Calculated properties

compound	space group	case	functional	result
defect chalcopyrite magnesium gallium selenide	-	V(Se)⁰	r2SCAN meta-GGA	net magnetic moment of the vacancy supercell relative to the pristine supercell 0.00 Bohr magnetons
KCuO	I4/mmm	(1 1 0) face	r2SCAN meta-GGA	VBM depth below vacuum 2.74 eV